GaAs (gallium arsenide), gallium-hydrogen pair (Ga_As–H_i), charge 0, spin 1/2, about Cs symmetry, nucleus: Ga with 4 As at 2.45 to 2.46 Å, 6.08 Å from the atom with the most spin by DD-PBE0 on HSE06 geometries → local spin population from Voronoi analysis 0.022 electrons
m-zirconia, nickel replacing zirconium (Ni_Zr), charge +1, spin 1/2, about C1 symmetry, nucleus: Ni with 6 O at 1.84 to 2.05 Å, part of the defect, 1.93 Å from the atom with the most spin by HSE06 (remark: a lower, rearranged state exists) → local spin population from Voronoi analysis -0.051 electrons, local s-channel spin population (PAW-sphere projection) -0.003 electrons, p contribution to the site's PAW-sphere spin magnetisation -0.005 electrons, d contribution to the site's PAW-sphere spin magnetisation -0.044 electrons
cubic diamond (carbon), aluminum-beryllium pair (Al_C–Be_C), charge +1, spin 1, about C3v symmetry, nucleus: C with 4 C at 1.50 to 1.55 Å, 1.5 Å from the atom with the most spin, mean of 3 alike by r2SCAN on HSE06 geometries → local spin population from Voronoi analysis 0.002 electrons
4H-silicon carbide, gold replacing silicon (Au_Si), 4H polytype, charge +1, spin 1, on the hexagonal site of Si, about Cs symmetry, nucleus: Si with 4 C at 1.86 to 1.89 Å, 3.78 Å from the atom with the most spin, mean of 2 alike by r2SCAN on HSE06 geometries (remark: the ground state is unsure) → local spin population from Voronoi analysis 0.010 electrons